Calculated properties

shorted BaTiO3-based FeCAP (P4mm phase, (001) orientation) with Fe(001) electrodes, 17 cation planes thick, ending in BaO, bcc Fe strained to fit the film, abrupt single-domain model, planes counted from the interface that the polarization points away from
functional: r2SCAN+rVV10
remark: not checked against measurements
cation–anion polar displacement along the film normal in cation plane 7: 0.10 angstrom
cation–anion polar displacement along the film normal in cation plane 8: 0.12 angstrom
cation–anion polar displacement along the film normal in cation plane 9: 0.09 angstrom
cation–anion polar displacement along the film normal in cation plane 10: 0.10 angstrom
cation–anion polar displacement along the film normal in cation plane 11: 0.06 angstrom
cation–anion polar displacement along the film normal in cation plane 12: 0.06 angstrom

wurtzite Al0.67Sc0.33N(0001) thin-film capacitor with its top and bottom Pt(111) electrodes shorted together, 8 cation planes thick, ordered alloy with zigzag chains of the rarer cation, fcc Pt strained to fit the film, abrupt single-domain model, with Mg in place of all the outermost cations at its top interface, polarized toward the top interface, polarity named as it started, planes counted from the interface that the polarization points away from
functional: r2SCAN+rVV10
remark: not checked against measurements; the film didn't stay uniform, so its phase and any polarization are only the starting ones
cation–anion polar displacement along the film normal in cation plane 7: 0.45 angstrom
cation–anion polar displacement along the film normal in cation plane 8: 0.15 angstrom

short-circuited IrAl/PbTiO3/IrAl (001) heterostructure with Ir-terminated IrAl and with PbTiO3 in the tetragonal P4mm phase, 17 cation planes with TiO2 outermost, IrAl (structure type CsCl) strained to the film's in-plane cell, sharp-interface monodomain model, planes indexed across the film from the tail to the head of P
functional: r2SCAN+rVV10
remark: not checked against measurements; the electrode is strained by up to 8.3%
cation–anion polar displacement along the film normal in cation plane 7: 0.29 angstrom
cation–anion polar displacement along the film normal in cation plane 8: 0.38 angstrom
cation–anion polar displacement along the film normal in cation plane 9: 0.29 angstrom
cation–anion polar displacement along the film normal in cation plane 10: 0.38 angstrom
cation–anion polar displacement along the film normal in cation plane 11: 0.29 angstrom
cation–anion polar displacement along the film normal in cation plane 12: 0.38 angstrom